Computed values

LDA gives a neutral carbon-site vacancy (site 2 of 4) in NbTi5C6 (P2/m) (24-site supercell) a density of states within about 0.4 eV of the Fermi level of 0.274 states/eV per atom.
r²SCAN+SOC predicts that rhodium substituting for titanium (8-fold site) in hexagonal pentatitanium trisilicide (on 1 of 20 sublattice sites) has a density of states within about 0.4 eV of the Fermi level of 0.674 states/eV per atom.
HSE12s predicts that neutral antisite chromium on the hafnium sublattice in ordered Hf0.5Ti0.5Cr2 (F-43m) (24-site supercell) has a density of states within about 0.4 eV of the Fermi level of 0.459 states/eV per atom.
LDA predicts that Fe6BSi2 (P31m) has a density of states within about 0.4 eV of the Fermi level of 0.620 states/eV per atom, a spin polarisation near the Fermi level of -47.92 % and a largest spin moment on one atom of 2.319 μB.
HSE06 gives gallium substituting for aluminum in Mg3ZnAl3 (P63/m) (on 1 of 12 sublattice sites) (remark: doubtful) a density of states within about 0.4 eV of the Fermi level of 0.327 states/eV per atom.
WC gives Au (Fm-3m) a density of states within about 0.4 eV of the Fermi level of 0.291 states/eV per atom.
PBEsol predicts that a neutral selenium-site vacancy (site 1 of 2) in Sn5HgSe6 (C2/m) (36-site supercell) has a density of states within about 0.4 eV of the Fermi level of 0.238 states/eV per atom.
r2SCAN predicts that zirconium substituting for hafnium in ScHfPt4Al2 (P-6m2) (on 1 of 4 sublattice sites) has a density of states within about 0.4 eV of the Fermi level of 0.465 states/eV per atom.
r²SCAN+D3(BJ) gives a neutral sulfur-site vacancy (site 4 of 4) in Ti3S4Se2 (P3m1) (36-site supercell) a density of states within about 0.4 eV of the Fermi level of 0.439 states/eV per atom.
r²SCAN+SOC gives vanadium substituting for niobium in Zr3Nb2MoN6 (P-6m2) (on 1 of 8 sublattice sites) a density of states within about 0.4 eV of the Fermi level of 0.442 states/eV per atom.
r2SCAN predicts that niobium substituting for titanium (site 1 of 2) in Ti3Rh2NiGaAl2 (Amm2) (Nb doping level: 16.7%) has a density of states within about 0.4 eV of the Fermi level of 0.486 states/eV per atom.
SCAN predicts that a neutral gold-site vacancy in Mg4Pt2PdAu (R-3m) (32-site supercell) has a density of states within about 0.4 eV of the Fermi level of 0.318 states/eV per atom.
PBEsol gives lithium substituting for copper in Zr4CuAs (P4/mcc) (on 1 of 4 sublattice sites) a density of states within about 0.4 eV of the Fermi level of 0.921 states/eV per atom.
HISS gives a neutral boron interstitial defect in Co7Al (Fm-3m) (32-site supercell) (remark: doubtful: the cells may be in different spin or electronic states, so their differences needn't come from the stated change) a density of states within about 0.4 eV of the Fermi level of 0.163 states/eV per atom, a spin polarisation near the Fermi level of 36.35 %, a net spin moment of the cell of 48.16 μB and a largest spin moment on one atom of 2.200 μB.
LDA predicts that Ge substituting for Al (next to 8 Al and 4 Cu) in CuAl4 (I4/mmm) (25% Ge) has a density of states within about 0.4 eV of the Fermi level of 0.392 states/eV per atom.
PBEsol predicts that Y2MnGa8 (Cmmm) has a density of states within about 0.4 eV of the Fermi level of 0.475 states/eV per atom, a spin polarisation near the Fermi level of -30.94 % and a largest spin moment on one atom of 1.740 μB.